Relaxed structures from a DFT study of Ru(CH3)Cp(CO)2 adsorbed on Ru(0001) precovered with 10.1 H per nm²

They can include metastable forms and reference structures, such as a clean host or a free molecule. Learned potentials proposed many of the starting structures, and made any amorphous part.

A slab (C8H24O2Ru101), relaxed in rev-vdW-DF2 with the first 50 atoms held:
135
Lattice="13.5531 0 0 -6.7765 11.7373 0 0 0 27.5" pbc="T T F"
Ru 0 1.565 6
Ru 2.711 1.565 6
Ru 5.421 1.565 6
Ru 8.132 1.565 6
Ru 10.842 1.565 6
Ru -1.355 3.912 6
Ru 1.355 3.912 6
Ru 4.066 3.912 6
Ru 6.777 3.912 6
Ru 9.487 3.912 6
Ru -2.711 6.26 6
Ru 0 6.26 6
Ru 2.711 6.26 6
Ru 5.421 6.26 6
Ru 8.132 6.26 6
Ru -4.066 8.607 6
Ru -1.355 8.607 6
Ru 1.355 8.607 6
Ru 4.066 8.607 6
Ru 6.776 8.607 6
Ru -5.421 10.955 6
Ru -2.711 10.955 6
Ru 0 10.955 6
Ru 2.711 10.955 6
Ru 5.421 10.955 6
Ru 1.355 0.782 8.138
Ru 4.066 0.782 8.138
Ru 6.777 0.782 8.138
Ru 9.487 0.782 8.138
Ru 12.198 0.782 8.138
Ru 0 3.13 8.138
Ru 2.711 3.13 8.138
Ru 5.421 3.13 8.138
Ru 8.132 3.13 8.138
Ru 10.843 3.13 8.138
Ru -1.355 5.477 8.138
Ru 1.355 5.477 8.138
Ru 4.066 5.477 8.138
Ru 6.777 5.477 8.138
Ru 9.487 5.477 8.138
Ru -2.711 7.825 8.138
Ru 0 7.825 8.138
Ru 2.711 7.825 8.138
Ru 5.421 7.825 8.138
Ru 8.132 7.825 8.138
Ru -4.066 10.172 8.138
Ru -1.355 10.172 8.138
Ru 1.355 10.172 8.138
Ru 4.066 10.172 8.138
Ru 6.777 10.172 8.138
Ru 4.079 8.612 10.248
Ru 0.006 1.565 10.259
Ru 2.709 1.564 10.259
Ru 5.423 1.565 10.273
Ru 8.135 1.561 10.27
Ru 10.849 1.569 10.255
Ru -1.352 3.915 10.251
Ru 1.351 3.913 10.264
Ru 4.065 3.914 10.266
Ru 6.777 3.913 10.27
Ru 9.497 3.914 10.277
Ru -2.703 6.257 10.251
Ru 0.005 6.262 10.258
Ru 2.715 6.265 10.262
Ru 5.423 6.256 10.254
Ru 8.139 6.256 10.256
Ru -4.059 8.61 10.258
Ru -1.353 8.602 10.264
Ru 1.365 8.604 10.265
Ru 6.762 8.618 10.271
Ru -5.44 10.941 10.274
Ru 5.424 10.936 10.272
Ru -2.71 10.952 10.26
Ru 0.005 10.951 10.266
Ru 2.708 10.955 10.253
Ru 1.368 0.786 12.345
Ru 9.477 0.781 12.335
Ru 12.2 0.837 12.335
Ru -0.005 3.115 12.35
Ru 6.775 5.47 12.339
Ru -2.721 7.824 12.349
Ru 2.755 7.846 12.346
Ru 8.185 7.791 12.328
Ru -4.047 10.178 12.342
Ru 4.061 0.778 12.354
Ru 6.777 0.784 12.394
Ru 2.712 3.102 12.386
Ru 5.425 3.127 12.391
Ru 8.137 3.129 12.39
Ru 10.85 3.124 12.353
Ru -1.364 5.469 12.385
Ru 1.38 5.481 12.382
Ru 4.082 5.492 12.352
Ru 9.486 5.486 12.353
Ru 0.015 7.84 12.387
Ru 5.408 7.791 12.405
Ru -1.374 10.18 12.388
Ru 1.381 10.173 12.357
Ru 4.027 10.18 12.411
Ru 6.768 10.16 12.53
H 1.327 2.318 13.438
H 4.048 2.338 13.433
H 6.774 2.347 13.437
H 9.527 2.334 13.419
H -2.691 4.704 13.423
H -0.007 4.69 13.404
H 2.714 4.717 13.417
H 5.418 4.748 13.43
H 8.137 4.736 13.42
H -1.362 7.036 13.407
H 1.337 7.042 13.395
H -2.744 9.379 13.439
H 0.025 9.382 13.419
H -5.366 10.977 13.425
H -1.372 11.726 13.431
H 1.391 11.713 13.429
C 6.778 8.413 13.931
C 5.121 11.087 13.974
O 11.935 0.507 14.449
O 7.772 7.83 14.435
H 2.894 7.153 14.766
Ru 5.208 9.293 14.814
H -6.233 11.047 15.249
C 3.464 7.814 15.416
H 2.262 9.709 15.414
C 3.112 9.147 15.793
C 6.835 10.31 15.89
H 5.17 6.492 16.027
C 4.646 7.44 16.122
H 7.559 9.549 16.201
C 4.085 9.609 16.72
H 6.396 10.824 16.752
C 5.033 8.538 16.928
H 4.097 10.582 17.204
H 5.885 8.561 17.599

A slab (C8H24O2Ru101), relaxed in rev-vdW-DF2 with the first 50 atoms held:
135
Lattice="13.5531 0 0 -6.7765 11.7373 0 0 0 27.5" pbc="T T F"
Ru 0 1.565 6
Ru 2.711 1.565 6
Ru 5.421 1.565 6
Ru 8.132 1.565 6
Ru 10.842 1.565 6
Ru -1.355 3.912 6
Ru 1.355 3.912 6
Ru 4.066 3.912 6
Ru 6.777 3.912 6
Ru 9.487 3.912 6
Ru -2.711 6.26 6
Ru 0 6.26 6
Ru 2.711 6.26 6
Ru 5.421 6.26 6
Ru 8.132 6.26 6
Ru -4.066 8.607 6
Ru -1.355 8.607 6
Ru 1.355 8.607 6
Ru 4.066 8.607 6
Ru 6.776 8.607 6
Ru -5.421 10.955 6
Ru -2.711 10.955 6
Ru 0 10.955 6
Ru 2.711 10.955 6
Ru 5.421 10.955 6
Ru 1.355 0.782 8.138
Ru 4.066 0.782 8.138
Ru 6.777 0.782 8.138
Ru 9.487 0.782 8.138
Ru 12.198 0.782 8.138
Ru 0 3.13 8.138
Ru 2.711 3.13 8.138
Ru 5.421 3.13 8.138
Ru 8.132 3.13 8.138
Ru 10.843 3.13 8.138
Ru -1.355 5.477 8.138
Ru 1.355 5.477 8.138
Ru 4.066 5.477 8.138
Ru 6.777 5.477 8.138
Ru 9.487 5.477 8.138
Ru -2.711 7.825 8.138
Ru 0 7.825 8.138
Ru 2.711 7.825 8.138
Ru 5.421 7.825 8.138
Ru 8.132 7.825 8.138
Ru -4.066 10.172 8.138
Ru -1.355 10.172 8.138
Ru 1.355 10.172 8.138
Ru 4.066 10.172 8.138
Ru 6.777 10.172 8.138
Ru 0.011 1.565 10.263
Ru 2.707 1.561 10.265
Ru 5.422 1.567 10.27
Ru 8.138 1.557 10.269
Ru 10.848 1.567 10.254
Ru -1.35 3.914 10.25
Ru 1.35 3.912 10.264
Ru 4.062 3.914 10.256
Ru 6.778 3.912 10.258
Ru 9.498 3.915 10.273
Ru -2.704 6.258 10.252
Ru 0.005 6.263 10.262
Ru 2.718 6.263 10.255
Ru 5.424 6.266 10.256
Ru 8.136 6.254 10.257
Ru -4.055 8.615 10.258
Ru -1.352 8.602 10.268
Ru 1.366 8.606 10.268
Ru 4.083 8.611 10.258
Ru 6.759 8.621 10.273
Ru -5.436 10.946 10.269
Ru 5.427 10.939 10.268
Ru -2.714 10.953 10.266
Ru -0.002 10.955 10.257
Ru 2.714 10.952 10.264
Ru 1.375 0.764 12.334
Ru 9.479 0.798 12.339
Ru 12.205 0.841 12.34
Ru 10.846 3.128 12.348
Ru 6.774 5.449 12.334
Ru 9.484 5.488 12.348
Ru 8.197 7.795 12.316
Ru -4.064 10.199 12.328
Ru 4.045 0.768 12.362
Ru 6.771 0.789 12.389
Ru -0.001 3.121 12.352
Ru 2.731 3.122 12.387
Ru 5.425 3.129 12.353
Ru 8.122 3.14 12.387
Ru -1.365 5.468 12.387
Ru 1.385 5.491 12.382
Ru 4.082 5.479 12.35
Ru -2.716 7.819 12.353
Ru 0.004 7.83 12.39
Ru 2.728 7.825 12.355
Ru -1.371 10.181 12.392
Ru 1.355 10.186 12.38
Ru 5.429 7.799 12.471
Ru 4.073 10.202 12.456
Ru 6.797 10.178 12.464
H 1.339 2.32 13.412
H 9.519 2.346 13.418
H 4.048 2.355 13.429
H 6.767 2.365 13.432
H -2.694 4.702 13.422
H -0.002 4.692 13.403
H 2.731 4.701 13.431
H 8.118 4.728 13.433
H -1.365 7.032 13.419
H 1.369 7.036 13.426
H -2.745 9.389 13.418
H -0.001 9.393 13.422
H 2.678 9.413 13.385
H -1.376 11.728 13.43
H 1.369 11.726 13.428
H 5.41 6.204 13.454
C 6.879 8.497 13.907
C 5.103 11.19 14.019
O 7.865 7.904 14.426
O 11.895 0.615 14.472
Ru 5.381 9.429 14.854
H -6.017 11.192 14.932
H 3.25 7.184 15
C 3.805 7.876 15.631
H 2.493 9.699 15.66
C 7.077 10.547 15.691
C 3.398 9.198 15.995
H 7.818 9.822 16.047
H 5.634 6.689 16.162
C 5.05 7.6 16.269
H 6.686 11.17 16.503
C 4.401 9.752 16.838
C 5.424 8.751 17.008
H 4.387 10.741 17.287
H 6.325 8.855 17.605

A slab (C8H24O2Ru101), relaxed in rev-vdW-DF2 with the first 50 atoms held:
135
Lattice="13.5531 0 0 -6.7765 11.7373 0 0 0 27.5" pbc="T T F"
Ru 0 1.565 6
Ru 2.711 1.565 6
Ru 5.421 1.565 6
Ru 8.132 1.565 6
Ru 10.842 1.565 6
Ru -1.355 3.912 6
Ru 1.355 3.912 6
Ru 4.066 3.912 6
Ru 6.777 3.912 6
Ru 9.487 3.912 6
Ru -2.711 6.26 6
Ru 0 6.26 6
Ru 2.711 6.26 6
Ru 5.421 6.26 6
Ru 8.132 6.26 6
Ru -4.066 8.607 6
Ru -1.355 8.607 6
Ru 1.355 8.607 6
Ru 4.066 8.607 6
Ru 6.776 8.607 6
Ru -5.421 10.955 6
Ru -2.711 10.955 6
Ru 0 10.955 6
Ru 2.711 10.955 6
Ru 5.421 10.955 6
Ru 1.355 0.782 8.138
Ru 4.066 0.782 8.138
Ru 6.777 0.782 8.138
Ru 9.487 0.782 8.138
Ru 12.198 0.782 8.138
Ru 0 3.13 8.138
Ru 2.711 3.13 8.138
Ru 5.421 3.13 8.138
Ru 8.132 3.13 8.138
Ru 10.843 3.13 8.138
Ru -1.355 5.477 8.138
Ru 1.355 5.477 8.138
Ru 4.066 5.477 8.138
Ru 6.777 5.477 8.138
Ru 9.487 5.477 8.138
Ru -2.711 7.825 8.138
Ru 0 7.825 8.138
Ru 2.711 7.825 8.138
Ru 5.421 7.825 8.138
Ru 8.132 7.825 8.138
Ru -4.066 10.172 8.138
Ru -1.355 10.172 8.138
Ru 1.355 10.172 8.138
Ru 4.066 10.172 8.138
Ru 6.777 10.172 8.138
Ru 5.417 10.969 10.22
Ru -0.007 1.558 10.266
Ru 2.712 1.563 10.272
Ru 5.42 1.57 10.26
Ru 8.14 1.561 10.279
Ru 10.85 1.553 10.268
Ru -1.354 3.915 10.252
Ru 1.355 3.911 10.267
Ru 4.062 3.909 10.254
Ru 6.784 3.911 10.261
Ru 9.494 3.911 10.263
Ru -2.708 6.257 10.263
Ru 0 6.258 10.26
Ru 2.708 6.26 10.271
Ru 5.425 6.262 10.254
Ru 8.14 6.258 10.285
Ru -4.063 8.601 10.264
Ru -1.353 8.605 10.266
Ru 1.362 8.604 10.258
Ru 4.074 8.625 10.265
Ru 6.773 8.62 10.261
Ru -2.711 10.95 10.267
Ru 0.007 10.948 10.273
Ru 2.72 10.947 10.26
Ru -5.42 10.953 10.252
Ru 1.358 0.781 12.344
Ru -0.014 3.106 12.35
Ru 2.716 7.814 12.328
Ru 5.399 7.785 12.325
Ru -4.05 10.193 12.342
Ru 1.332 10.187 12.349
Ru 4.096 0.768 12.367
Ru 6.752 0.77 12.363
Ru 9.494 0.793 12.357
Ru 12.196 0.754 12.358
Ru 2.728 3.137 12.388
Ru 5.423 3.115 12.354
Ru 8.12 3.137 12.387
Ru 10.861 3.109 12.356
Ru -1.35 5.449 12.387
Ru 1.382 5.489 12.388
Ru 4.092 5.484 12.354
Ru 6.755 5.471 12.356
Ru 9.477 5.479 12.392
Ru -2.707 7.825 12.388
Ru 0.011 7.835 12.39
Ru 8.126 7.833 12.372
Ru -1.357 10.197 12.367
Ru 6.779 10.184 12.4
Ru 4.05 10.139 12.497
H 8.114 0.027 13.397
H 1.317 2.329 13.411
H 9.541 2.318 13.432
H 4.082 2.355 13.428
H 6.758 2.359 13.425
H -2.693 4.67 13.42
H -0.009 4.673 13.413
H 2.737 4.704 13.436
H 8.118 4.719 13.442
H -4.014 7.003 13.411
H -1.342 7.036 13.413
H 1.37 7.06 13.435
H -2.738 9.387 13.422
H -0.005 9.393 13.425
H -4.074 11.716 13.419
H 5.434 6.223 13.467
C 6.953 9.31 14.177
C 3.457 10.101 14.346
H -1.129 1.983 14.647
O 7.702 8.424 14.566
Ru 5.549 10.559 14.834
H 4.918 7.86 15.08
O 2.573 9.988 15.132
H 1.11 0.59 15.304
C 12.474 1.111 15.301
C 0.11 0.41 15.695
C 5.114 8.647 15.82
H 10.344 0.859 15.96
C 11.388 0.566 16.051
H 5.991 8.367 16.416
H 4.226 8.769 16.447
C 6.538 11.191 16.698
C 5.121 11.295 16.911
H 7.223 10.526 17.218
H 4.534 10.7 17.603

A slab (C8H24O2Ru101), relaxed in rev-vdW-DF2 with the first 50 atoms held:
135
Lattice="13.5531 0 0 -6.7765 11.7373 0 0 0 27.5" pbc="T T F"
Ru 0 1.565 6
Ru 2.711 1.565 6
Ru 5.421 1.565 6
Ru 8.132 1.565 6
Ru 10.842 1.565 6
Ru -1.355 3.912 6
Ru 1.355 3.912 6
Ru 4.066 3.912 6
Ru 6.777 3.912 6
Ru 9.487 3.912 6
Ru -2.711 6.26 6
Ru 0 6.26 6
Ru 2.711 6.26 6
Ru 5.421 6.26 6
Ru 8.132 6.26 6
Ru -4.066 8.607 6
Ru -1.355 8.607 6
Ru 1.355 8.607 6
Ru 4.066 8.607 6
Ru 6.776 8.607 6
Ru -5.421 10.955 6
Ru -2.711 10.955 6
Ru 0 10.955 6
Ru 2.711 10.955 6
Ru 5.421 10.955 6
Ru 1.355 0.782 8.138
Ru 4.066 0.782 8.138
Ru 6.777 0.782 8.138
Ru 9.487 0.782 8.138
Ru 12.198 0.782 8.138
Ru 0 3.13 8.138
Ru 2.711 3.13 8.138
Ru 5.421 3.13 8.138
Ru 8.132 3.13 8.138
Ru 10.843 3.13 8.138
Ru -1.355 5.477 8.138
Ru 1.355 5.477 8.138
Ru 4.066 5.477 8.138
Ru 6.777 5.477 8.138
Ru 9.487 5.477 8.138
Ru -2.711 7.825 8.138
Ru 0 7.825 8.138
Ru 2.711 7.825 8.138
Ru 5.421 7.825 8.138
Ru 8.132 7.825 8.138
Ru -4.066 10.172 8.138
Ru -1.355 10.172 8.138
Ru 1.355 10.172 8.138
Ru 4.066 10.172 8.138
Ru 6.777 10.172 8.138
Ru -1.351 3.914 10.247
Ru 0.007 1.569 10.258
Ru 2.708 1.562 10.272
Ru 5.422 1.566 10.268
Ru 8.139 1.557 10.269
Ru 10.848 1.567 10.254
Ru 1.35 3.915 10.269
Ru 4.062 3.913 10.258
Ru 6.778 3.913 10.258
Ru 9.499 3.916 10.274
Ru -2.704 6.258 10.25
Ru 0.003 6.262 10.256
Ru 2.718 6.263 10.251
Ru 5.425 6.266 10.255
Ru 8.136 6.254 10.257
Ru -4.052 8.609 10.253
Ru -1.35 8.602 10.271
Ru 1.368 8.605 10.265
Ru 4.079 8.608 10.255
Ru 6.759 8.621 10.273
Ru -5.436 10.947 10.279
Ru 5.426 10.938 10.269
Ru -2.712 10.953 10.273
Ru -0.004 10.954 10.258
Ru 2.714 10.952 10.263
Ru 9.48 0.797 12.338
Ru 12.205 0.839 12.34
Ru 10.847 3.128 12.349
Ru 6.775 5.449 12.334
Ru 4.067 5.486 12.349
Ru 9.484 5.49 12.349
Ru 2.709 7.81 12.337
Ru 8.196 7.796 12.316
Ru -4.06 10.17 12.346
Ru 1.351 0.779 12.353
Ru 4.065 0.779 12.391
Ru 6.774 0.784 12.389
Ru 0.004 3.119 12.351
Ru 2.731 3.141 12.388
Ru 5.422 3.13 12.351
Ru 8.122 3.14 12.388
Ru -1.347 5.476 12.385
Ru 1.382 5.522 12.359
Ru -2.712 7.824 12.352
Ru 0.03 7.814 12.366
Ru -1.356 10.171 12.393
Ru 1.358 10.164 12.38
Ru 5.429 7.801 12.471
Ru 4.072 10.203 12.457
Ru 6.785 10.172 12.468
H 1.321 2.34 13.421
H 9.517 2.348 13.417
H 4.065 2.371 13.434
H 6.774 2.367 13.428
H -2.688 4.706 13.413
H -0.003 4.711 13.4
H 2.727 4.736 13.435
H 8.12 4.724 13.432
H 5.399 6.207 13.445
H -1.344 7.016 13.416
H -2.737 9.363 13.427
H 0.019 9.376 13.424
H 2.665 9.405 13.388
H -4.101 11.719 13.42
H -1.355 11.734 13.436
H 1.37 11.722 13.418
C 6.862 8.493 13.912
C 5.085 11.18 14.028
O 7.851 7.904 14.425
O 11.888 0.606 14.475
H 3.109 7.267 14.944
Ru 5.355 9.415 14.856
H -6.067 11.199 14.987
C 3.708 7.908 15.591
H 2.489 9.79 15.705
C 7.041 10.522 15.723
C 3.371 9.232 16.011
H 5.48 6.611 16.051
H 7.79 9.794 16.052
C 4.945 7.546 16.201
H 6.648 11.111 16.559
C 4.411 9.703 16.859
C 5.389 8.648 16.975
H 4.449 10.673 17.347
H 6.302 8.686 17.561

A slab (C8H24O2Ru101), relaxed in rev-vdW-DF2 with the first 50 atoms held:
135
Lattice="13.5531 0 0 -6.7765 11.7373 0 0 0 27.5" pbc="T T F"
Ru 0 1.565 6
Ru 2.711 1.565 6
Ru 5.421 1.565 6
Ru 8.132 1.565 6
Ru 10.842 1.565 6
Ru -1.355 3.912 6
Ru 1.355 3.912 6
Ru 4.066 3.912 6
Ru 6.777 3.912 6
Ru 9.487 3.912 6
Ru -2.711 6.26 6
Ru 0 6.26 6
Ru 2.711 6.26 6
Ru 5.421 6.26 6
Ru 8.132 6.26 6
Ru -4.066 8.607 6
Ru -1.355 8.607 6
Ru 1.355 8.607 6
Ru 4.066 8.607 6
Ru 6.776 8.607 6
Ru -5.421 10.955 6
Ru -2.711 10.955 6
Ru 0 10.955 6
Ru 2.711 10.955 6
Ru 5.421 10.955 6
Ru 1.355 0.782 8.138
Ru 4.066 0.782 8.138
Ru 6.777 0.782 8.138
Ru 9.487 0.782 8.138
Ru 12.198 0.782 8.138
Ru 0 3.13 8.138
Ru 2.711 3.13 8.138
Ru 5.421 3.13 8.138
Ru 8.132 3.13 8.138
Ru 10.843 3.13 8.138
Ru -1.355 5.477 8.138
Ru 1.355 5.477 8.138
Ru 4.066 5.477 8.138
Ru 6.777 5.477 8.138
Ru 9.487 5.477 8.138
Ru -2.711 7.825 8.138
Ru 0 7.825 8.138
Ru 2.711 7.825 8.138
Ru 5.421 7.825 8.138
Ru 8.132 7.825 8.138
Ru -4.066 10.172 8.138
Ru -1.355 10.172 8.138
Ru 1.355 10.172 8.138
Ru 4.066 10.172 8.138
Ru 6.777 10.172 8.138
Ru -0.005 1.57 10.254
Ru 2.709 1.561 10.258
Ru 5.424 1.564 10.267
Ru 8.136 1.567 10.262
Ru 10.844 1.558 10.273
Ru -1.351 3.912 10.262
Ru 1.366 3.909 10.254
Ru 4.064 3.914 10.272
Ru 6.774 3.912 10.268
Ru 9.491 3.911 10.262
Ru -2.711 6.256 10.271
Ru -0.001 6.26 10.258
Ru 2.708 6.26 10.265
Ru 5.425 6.255 10.259
Ru 8.136 6.261 10.258
Ru -4.065 8.607 10.267
Ru -1.356 8.606 10.264
Ru 1.361 8.608 10.271
Ru 4.07 8.602 10.261
Ru 6.769 8.609 10.263
Ru 0 10.949 10.259
Ru -5.42 10.957 10.257
Ru -2.712 10.959 10.275
Ru 2.714 10.955 10.261
Ru 5.429 10.952 10.263
Ru 1.339 0.784 12.337
Ru 0.02 3.13 12.338
Ru 2.71 3.106 12.343
Ru 6.796 5.489 12.343
Ru 5.434 7.804 12.345
Ru 8.106 7.822 12.341
Ru 6.808 10.159 12.343
Ru 4.048 0.822 12.369
Ru 6.791 0.775 12.364
Ru 9.459 0.769 12.37
Ru 12.239 0.778 12.367
Ru 5.417 3.133 12.368
Ru 8.129 3.132 12.363
Ru 10.852 3.148 12.395
Ru -1.336 5.467 12.364
Ru 1.349 5.453 12.362
Ru 4.079 5.497 12.369
Ru 9.446 5.475 12.367
Ru -2.732 7.833 12.394
Ru 0.005 7.801 12.39
Ru 2.737 7.811 12.367
Ru -4.097 10.172 12.366
Ru -1.341 10.184 12.388
Ru 1.358 10.2 12.365
Ru 4.07 10.172 12.394
H 2.656 0.025 13.422
H 5.435 0.007 13.404
H -1.317 2.345 13.421
H 6.778 2.339 13.421
H 9.488 2.377 13.411
H 2.69 4.675 13.409
H 5.422 4.728 13.421
H 10.84 4.678 13.423
H -1.341 7.035 13.426
H 1.361 7.014 13.418
H 9.443 7.043 13.427
H -2.734 9.394 13.416
H 0.006 9.398 13.408
H 2.734 9.406 13.425
H 5.44 9.383 13.413
H 4.088 11.714 13.409
H -1.731 8.836 15.544
H 0.948 8.528 15.562
O 8.981 0.654 15.723
O 4.654 1.215 15.897
C 8.068 0.109 16.192
C 5.431 0.451 16.297
C 0.329 8.788 16.418
C -1.081 8.95 16.407
Ru -0.133 10.956 16.983
C -1.499 9.286 17.742
C 0.797 9.021 17.758
H 1.827 8.954 18.097
H -2.521 9.46 18.067
H 7.015 1.611 18.33
C 6.875 0.571 18.645
C -0.339 9.314 18.566
H 7.753 0.255 19.225
H 5.975 0.508 19.271
H -0.319 9.557 19.625

A slab (C8H24O2Ru101), relaxed in rev-vdW-DF2 with the first 50 atoms held:
135
Lattice="13.5531 0 0 -6.7765 11.7373 0 0 0 27.5" pbc="T T F"
Ru 0 1.565 6
Ru 2.711 1.565 6
Ru 5.421 1.565 6
Ru 8.132 1.565 6
Ru 10.842 1.565 6
Ru -1.355 3.912 6
Ru 1.355 3.912 6
Ru 4.066 3.912 6
Ru 6.776 3.912 6
Ru 9.487 3.912 6
Ru -2.711 6.26 6
Ru 0 6.26 6
Ru 2.711 6.26 6
Ru 5.421 6.26 6
Ru 8.132 6.26 6
Ru -4.066 8.607 6
Ru -1.355 8.607 6
Ru 1.355 8.607 6
Ru 4.066 8.607 6
Ru 6.776 8.607 6
Ru -5.421 10.955 6
Ru -2.711 10.955 6
Ru 0 10.955 6
Ru 2.711 10.955 6
Ru 5.421 10.955 6
Ru 1.355 0.782 8.138
Ru 4.066 0.782 8.138
Ru 6.776 0.782 8.138
Ru 9.487 0.782 8.138
Ru 12.198 0.782 8.138
Ru 0 3.13 8.138
Ru 2.711 3.13 8.138
Ru 5.421 3.13 8.138
Ru 8.132 3.13 8.138
Ru 10.842 3.13 8.138
Ru -1.355 5.477 8.138
Ru 1.355 5.477 8.138
Ru 4.066 5.477 8.138
Ru 6.776 5.477 8.138
Ru 9.487 5.477 8.138
Ru -2.711 7.825 8.138
Ru 0 7.825 8.138
Ru 2.711 7.825 8.138
Ru 5.421 7.825 8.138
Ru 8.132 7.825 8.138
Ru -4.066 10.172 8.138
Ru -1.355 10.172 8.138
Ru 1.355 10.172 8.138
Ru 4.066 10.172 8.138
Ru 6.776 10.172 8.138
Ru -0.005 1.57 10.255
Ru 2.709 1.561 10.258
Ru 5.424 1.564 10.267
Ru 8.136 1.567 10.261
Ru 10.844 1.557 10.273
Ru -1.351 3.912 10.263
Ru 1.366 3.909 10.255
Ru 4.064 3.914 10.272
Ru 6.774 3.912 10.268
Ru 9.491 3.911 10.262
Ru -2.711 6.256 10.271
Ru -0.001 6.26 10.258
Ru 2.708 6.26 10.264
Ru 5.425 6.254 10.259
Ru 8.136 6.261 10.258
Ru -4.065 8.607 10.267
Ru -1.356 8.606 10.265
Ru 1.361 8.608 10.271
Ru 4.071 8.602 10.262
Ru 6.769 8.609 10.263
Ru 0 10.949 10.259
Ru -5.42 10.957 10.256
Ru -2.712 10.959 10.276
Ru 2.714 10.954 10.259
Ru 5.429 10.951 10.262
Ru 1.339 0.783 12.337
Ru 0.02 3.13 12.338
Ru 2.71 3.106 12.343
Ru 6.796 5.489 12.343
Ru 5.435 7.804 12.345
Ru 8.107 7.822 12.341
Ru 6.808 10.159 12.344
Ru 4.049 0.822 12.369
Ru 6.789 0.777 12.362
Ru 9.459 0.769 12.368
Ru 12.238 0.778 12.367
Ru 5.417 3.133 12.368
Ru 8.13 3.132 12.363
Ru 10.852 3.147 12.396
Ru -1.336 5.467 12.364
Ru 1.349 5.453 12.362
Ru 4.079 5.497 12.369
Ru 9.446 5.475 12.367
Ru -2.732 7.833 12.394
Ru 0.005 7.801 12.391
Ru 2.737 7.812 12.367
Ru -4.097 10.172 12.366
Ru -1.339 10.184 12.391
Ru 1.359 10.198 12.363
Ru 4.07 10.171 12.393
H 2.652 0.019 13.42
H 5.44 0.01 13.406
H -1.315 2.346 13.42
H 6.775 2.34 13.422
H 9.486 2.369 13.415
H 2.689 4.676 13.409
H 5.422 4.727 13.421
H 10.839 4.678 13.424
H -1.342 7.037 13.425
H 1.36 7.014 13.419
H 9.443 7.044 13.428
H -2.734 9.396 13.414
H 0.008 9.398 13.413
H 2.735 9.405 13.425
H 5.44 9.384 13.412
H 4.082 11.715 13.41
H 0.382 8.195 15.565
H -2.287 8.584 15.595
O 8.538 0.303 15.71
O 4.258 0.972 15.872
C 0.844 11.515 16.19
C 5.004 0.186 16.29
C -0.213 8.479 16.431
C -1.617 8.684 16.446
Ru -0.599 10.664 16.992
C 0.287 8.704 17.761
C -2 9.04 17.787
H 1.32 8.608 18.08
H -3.009 9.247 18.131
H 6.607 1.319 18.32
C 6.448 0.283 18.643
C -0.823 9.037 18.588
H 0.546 11.69 19.219
H 5.551 0.243 19.275
H -0.775 9.286 19.645
